{"compound": "amorphous In-Ga-Zn-O (In:Ga:Zn = 2:3:1)", "system": "O atom (bonded to 1 In, 2 Ga and 1 Zn; 3.43 Å from the defect) at an O vacancy (charge 0; the missing O was bonded to 2 In and 2 Ga; nearest metals Ga at 1.6 Å, In at 2.0 Å, In at 2.2 Å, Ga at 2.2 Å and Zn at 3.5 Å)", "method": "DFT (r2SCAN)", "remark": "such values missed their lab check; a learned potential made the glass", "oxygen-17 quadrupolar coupling C_Q [MHz]": -2.86, "asymmetry parameter η of the electric field gradient tensor": 0.55}